Calculated properties

According to scalar-relativistic Hartree-Fock, a two-atom system of uncharged Li and Kr in free space (lowest electronic state found, head-on collision, vs. center-of-mass energy) (remark: not checked against measurements) has a distance of closest approach r0 at E = 1000 eV of 0.2917 Å and a distance of closest approach r0 at E = 3000 eV of 0.1702 Å.